DFT results

| formula | space group | method | remark | ΔEf [eV atom⁻¹] |
|---|---|---|---|---|
| Sc4SbS3 | I4/mmm | SOGGA | doubtful: it includes the strain energy of another functional's geometry | -1.6 |